Computed values

We ran PW91 on a 2D sheet of TiSnS₂TeSe (remark: doubtful: it includes the strain energy of another functional's geometry) and found that its energy of mixing from TiSnS2Se2 and TiSnS2Te2 as such sheets is -0.575 meV/atom.